Computed values

Calculations on RbNpNbO$_6$ (Imma) with r²SCAN yield a calculated electronic band gap of 1.83 eV.
With r²SCAN+rVV10, we obtain for Li2TlPSe4 (I-42m) a calculated electronic band gap of 1.55 eV.